Calculations on an As-on-S substitution (AsS) (site 1 of 5) in Sn3Pt2S10 in C2/m, #12 (1 of 30 replaced) with r²SCAN+D3(BJ) yield a total spin magnetic moment of the cell of 1 μB and a maximum local spin moment of 0.328 μB.
Calculations on In2Al2GaP4As in Imm2, #44 with PBEsol+D3(BJ) yield a hole conductivity effective mass (directional harmonic mean) of 0.327 m_e.
Calculations on SrCaZnN2 in I4mm, #107 with HSE06 hybrid DFT yield a bulk modulus B of 77 GPa.
With GGA-PBEsol, we obtain for InGaAl3Sb5 in Cm, #8 (remark: doubtful) an ε(0) of 16.1.
Calculations on an Au-on-Ag substitution (AuAg) in YAg2Al in Fm-3m, #225 (1 of 32 replaced) with GGA-PBEsol (remark: doubtful: the k-mesh, or the interpolation on it, may be too coarse) yield a D(E) averaged from about 0.4 eV below to about 0.4 eV above EF of 0.458 states/eV per atom.
With HSE06 hybrid DFT, we obtain for a (110)-oriented surface of Pb4GeTe5 in I4, #79 (14.2 Å thick) an electron affinity χ of 3.20 eV.
Calculations on a Ge-on-As substitution (GeAs) (site 2 of 3) in La2AgCu3As4 in C222, #21 (1 of 12 replaced) with GGA-PBEsol (remark: doubtful) yield an energy of substitution of 0.17 eV.
With MS1, we obtain for Mo substituting for Al in PdAl2 in Fm-3m (1 in 32) a D(E) averaged from about 0.4 eV below to about 0.4 eV above EF of 0.391 states/eV per atom.
Calculations on Si substituting for Se (site 2 of 4) in 4Hc-TaSe2 in P63mc (12.5% Si) with HSEsol yield a D(E) averaged from about 0.4 eV below to about 0.4 eV above EF of 0.493 states/eV per atom.
With optB88-vdW, we obtain for a (10-10)-oriented surface of SrAu2AgZn2 in P-3m1, #164 (7.7 Å thick) a WF of 4.26 eV.
Calculations on Ir2In5 in C2/c, #15 with GGA-PBEsol yield a Debye temperature from elastic wave velocities of 210.7 K.
Calculations on Ge substituting for Si in ilmenite-type ZnSiO3 in R-3 (25% Ge) with DFT-LDA yield a theoretical largest eigenvalue gap in the neighborhood of the Fermi level of 3.538 eV and a theoretical electronic gap between occupied and empty levels of 3.538 eV.